Formula, Space group, Functional, Calculated excess of the least direct gap over the band gap in TASK [eV]
Os5Ga2Si6, I4122, TASK, 0.17
CF-type CaAl2O4, -, TASK, 0.00
rhombohedral Li3Ti3V5Co8Ge8, "R3m, #160", TASK, 0.00
trigonal HfTa2Co2CuInSn2, "P3m1, #156", TASK, 0.40
MgSc2Ga2O7, Pm, TASK, 0.00